First-principles data

* stannite-type Cu2SiTe4Zn: GW (G0W0 from HSE06) theoretical minimum vertical band gap 1.203 eV; vs observed: band gap = 1.47 eV (stannite, 300 K, direct)
* HgGeCl6 in R-3: r²SCAN+D3(BJ) theoretical minimum vertical band gap 1.722 eV
* InGa2AlSb4 in P3m1: HSE06 theoretical minimum vertical band gap 0.590 eV, hole effective mass m_h* harmonically averaged over directions 0.116 m_e
* tetragonal GeSi4 in I-4m2, #119, pressurized to 1.5 GPa: MS1 theoretical minimum vertical band gap 1.038 eV
* rhombohedral Cd3MgS2Se2 in R3m, #160, +2% (0001) biaxial strain, out-of-plane dimension fixed: HSE06 theoretical minimum vertical band gap 1.278 eV, strain energy per atom 8.567 meV atom⁻¹, average of the two in-plane principal stresses (tension taken as positive) 3.131 GPa
* trigonal Ag2FrRbTe2 in P-3m1, #164, +3.38% [11-20]/[1-100] shear strain: HISS theoretical minimum vertical band gap 1.445 eV, strain energy per atom 2.381 meV atom⁻¹, shear stress 0.611 GPa
* rhombohedral Cl5KNa4 in R-3m, #166: DD-r²SCANH+SOC theoretical minimum vertical band gap 8.673 eV
* AlBN2 in Pc, +1.5% uniaxial strain along [001], other dimensions held: evGW@r²SCAN theoretical minimum vertical band gap 5.061 eV